Simulation summary

1. CoNi₂GeSi₂ (space group Pm, no. 6): PET-OMat-S (machine-learned potential) minimum optical phonon frequency ω_min at the Γ point (imaginary modes negative) 117.8 cm^-1
2. PtOS (space group P4/nmm): WC minimum optical phonon frequency ω_min at the Γ point (imaginary modes negative) -345.2 cm^-1
3. CTiO₄ (space group Cmmm, no. 65): GGA-PBE minimum optical phonon frequency ω_min at the Γ point (imaginary modes negative) -769.0 cm^-1
4. BaPbZr₂O₆ (space group Amm2, no. 38): SevenNet-l3i5 (machine-learned potential) minimum optical phonon frequency ω_min at the Γ point (imaginary modes negative) -39.97 cm^-1
5. WSSe (space group P-6m2, no. 187), -0.8% equibiaxial strain in (0001): PET-MAD-S 1.6+D3(BJ) (machine-learned potential) minimum optical phonon frequency ω_min at the Γ point (imaginary modes negative) 12.82 cm^-1
6. W₃Mo₅N₈ (space group P-6m2, no. 187): MACE-MPA-0 (machine-learned potential) minimum optical phonon frequency ω_min at the Γ point (imaginary modes negative) 56.79 cm^-1
7. ThPd₂Si₂ (space group I4/mmm, no. 139), +1.6% equibiaxial strain in (001): SevenNet-l3i5 (machine-learned potential) minimum optical phonon frequency ω_min at the Γ point (imaginary modes negative) 72.37 cm^-1
8. FePtNi2 (space group P4mm): MACE-MPA-0 (machine-learned potential) minimum optical phonon frequency ω_min at the Γ point (imaginary modes negative) 102.3 cm^-1
9. K₃PBr₆ (space group Fm-3m, no. 225): SevenNet-0 (machine-learned potential) minimum optical phonon frequency ω_min at the Γ point (imaginary modes negative) -39.21 cm^-1
10. InGaAl₆N₈ (space group C2/m, no. 12): MACE-MPA-0 (machine-learned potential) minimum optical phonon frequency ω_min at the Γ point (imaginary modes negative) 119.3 cm^-1
11. HgO (space group P3221): PBE+D3(BJ) minimum optical phonon frequency ω_min at the Γ point (imaginary modes negative) 37.82 cm^-1, ⟨ε_∞⟩ 6.180
12. zirconium disulfide, atomically thin sheet, under an in-plane biaxial strain of -2%: GGA-PBE minimum optical phonon frequency ω_min at the Γ point (imaginary modes negative) 149.2 cm^-1